Calculated properties

At the GGA-PBEsol level, P incorporated on the Se sublattice (P_Se) in 2H-WSe2 in P63/mmc, #194 (2H structure, cell fixed at measured values, net charge 0, local symmetry C_3v) shows an average distance between the defect P atom and 3 neighboring W atoms of 2.411 angstrom.